According to PBE+D3(BJ), a neutral N_{i} center in Bi6Te5Se in P3m1 (relative to the pure elements, supercell of 36 atoms) has a formation enthalpy of 2.44 eV. At the revPBE level, a neutral Te_{Ge} center in Sn2GeSTe2 in P3m1 (relative to the pure elements, supercell of 24 atoms) (remark: doubtful: it includes the strain energy of another functional's geometry) shows a formation enthalpy of 1.56 eV. According to PET-OMat-S (machine-learned potential), a neutral V_{Al} center in CoAl in P4/mmm (biaxially strained by -0.5% in the (001) plane, supercell of 32 atoms, aluminum-rich) has a formation enthalpy of 3.05 eV. At the PBE+D3(BJ) level, a neutral V_{Mo} center in TaMoS4 in P-6m2 (relative to the pure elements, supercell of 24 atoms) shows a formation enthalpy of 6.85 eV. According to MACE-MPA-0 (machine-learned potential), a neutral V_{Li} center in LiCaSb in P4/nmm (biaxially strained by +1% in the (001) plane (ordered-cell indices), supercell of 24 atoms, chemical potentials of the pure elements) has a formation enthalpy of 1.31 eV. According to PET-MAD-S 1.6 (machine-learned potential), a neutral V_{Al} center (site 1 of 4) in Al4N2SbP in Pm (relative to the pure elements, supercell of 32 atoms) has a formation enthalpy of 0.85 eV. According to DFT (PBE), a neutral Al-on-In antisite in In2GaAlO6 in P-6m2 (30-atom cell, from the pure elements) has a formation enthalpy of -2.94 eV. At the PW91 level, a neutral In_{Pt} center (12-fold site) in Pt5InPb in P4/mmm (relative to the pure elements, supercell of 28 atoms) (remark: doubtful: it includes the strain energy of another functional's geometry) shows a formation enthalpy of -0.13 eV. According to DFT (PBEsol), neutral antisite vanadium on the Ga sublattice in GaVC2 in R3m (relative to the pure elements, supercell of 28 atoms) (remark: doubtful) has a formation enthalpy of -0.58 eV. According to DFT (PBE), a neutral La_{Ni} center in La2NiZnO6 in R-3 (relative to the pure elements, supercell of 40 atoms) (remark: doubtful: it includes the strain energy of another functional's geometry) has a formation enthalpy of 0.81 eV. According to DFT (PBEsol), a neutral O interstitial in RuO2 in P42/mnm (24-atom cell, Ru-rich) has a formation enthalpy of 4.61 eV. At the DFT (PBE) level, a neutral Zn vacancy in K3ZnH5 in I4/mcm (36-atom cell, from the pure elements) (remark: doubtful: it includes the strain energy of another functional's geometry) shows a formation enthalpy of 3.70 eV. According to DFT (r2SCAN), a neutral Pt vacancy (next to 8 Pt and 4 Rh) in Pt5Rh3 in I4/mmm (under -0.5% of biaxial strain in the (001) plane, 32-atom cell, Rh-rich) has a formation enthalpy of 0.75 eV. At the PET-OMAD-S (machine-learned potential) level, a neutral Ga_{Sb} center (next to 2 Al and 2 Ga) in InGa2AlSb4 in Pmm2 (-1.6% biaxial strain in the (001) plane ({001} in the parent tetragonal cell), 32-atom supercell, referenced to the pure elements) shows a formation enthalpy of 1.50 eV. At the DFT (LDA) level, a neutral S vacancy (next to 3 Mo) in MoWS4 in P-6m2 (under +1.6% of biaxial strain in the (0001) plane, 24-atom cell, from the pure elements) (remark: doubtful: it includes the strain energy of another functional's geometry) shows a formation enthalpy of 3.87 eV. According to MACE-MPA-0 (machine-learned potential), a neutral V_{N} center (next to 1 Al and 5 Sc) in Sc3GaAlN5 in Cm (relative to the pure elements, supercell of 30 atoms) has a formation enthalpy of 3.23 eV. At the MACE-MPA-0 (machine-learned potential) level, a neutral O_{i} center in In2AlSb2As in P3m1 (relative to the pure elements, supercell of 24 atoms) shows a formation enthalpy of -2.13 eV. According to SevenNet-l3i5 (machine-learned potential), a neutral Ga_{Te} center (next to 1 Ga and 2 V) in GaVTe4 in P2/m (relative to the pure elements, supercell of 24 atoms) (remark: doubtful: it includes the strain energy of another functional's geometry) has a formation enthalpy of 0.49 eV. At the DFT (PBE) level, a neutral C interstitial in Hf4TiCN4 in Cm (30-atom cell, from the pure elements) shows a formation enthalpy of 3.73 eV. According to WC, a neutral Li_{i} center in InGaAl2O6 in R3 (relative to the pure elements, supercell of 40 atoms) (remark: doubtful: it includes the strain energy of another functional's geometry) has a formation enthalpy of 1.03 eV. At the r²SCAN+SOC level, a neutral W vacancy in W2MoN3 in P-6m2 (under +2% of biaxial strain in the (0001) plane, 24-atom cell, from the pure elements) (remark: doubtful: it includes the strain energy of another functional's geometry) shows a formation enthalpy of -2.02 eV. According to DFT (r2SCAN), a neutral V_{B} center (site 2 of 2) in BN in P-6m2 (36-atom host supercell, B-rich regime) (remark: doubtful: it includes the strain energy of another functional's geometry) has a formation enthalpy of 10.44 eV. According to DFT (PBE), a neutral Li interstitial in LiYHfZr in P3m1 (36-atom cell, from the pure elements) (remark: doubtful: it includes the strain energy of another functional's geometry) has a formation enthalpy of -0.31 eV. According to PET-OMat-S (machine-learned potential), a neutral Al vacancy (next to 8 Al, 3 Nb and 1 Ta) in TaNbAl6 in C2/m (24-atom cell, from the pure elements) has a formation enthalpy of 2.20 eV. According to DFT (r2SCAN), a neutral V_{P} center (next to 1 Mo, 4 Ta and 1 W) in Ta2WMoP4 in Amm2 (relative to the pure elements, supercell of 24 atoms) has a formation enthalpy of 3.94 eV. At the MACE-MPA-0 (machine-learned potential) level, a neutral Li_{i} center in Cd3ZnS4 in P1 (relative to the pure elements, supercell of 32 atoms) shows a formation enthalpy of -0.76 eV. At the PET-MAD-S 1.6 (machine-learned potential) level, a neutral B vacancy (site 5 of 6) in NbWB4 in P-6m2 (48-atom cell, from the pure elements) shows a formation enthalpy of -0.05 eV. According to MACE-MPA-0 (machine-learned potential), a neutral V_{O} center (site 2 of 3) in Mg2ZnO3 in Cc (relative to the pure elements, supercell of 36 atoms) has a formation enthalpy of 5.92 eV. At the DFT (PBEsol) level, a neutral V_{B} center (next to 2 B, 3 Co, 2 Fe and 2 Ni) in FeCo2NiB4 in Amm2 (relative to the pure elements, supercell of 24 atoms) shows a formation enthalpy of 1.40 eV. At the DFT (PBE) level, a neutral V_{Ge} center in Si2CGe in R3m (relative to the pure elements, supercell of 28 atoms) (remark: doubtful: it includes the strain energy of another functional's geometry) shows a formation enthalpy of -2.84 eV. At the PET-OMat-S (machine-learned potential) level, a neutral Ge_{i} center in SiGe in P2_1/m (+2% biaxial strain in the (001) plane (cubic {110}), 64-atom supercell, Ge-rich conditions) shows a formation enthalpy of 3.31 eV. At the DFT (LDA) level, a neutral S_{Se} center in a sheet of In2SeS (relative to the pure elements, supercell of 36 atoms) shows a formation enthalpy of -0.27 eV.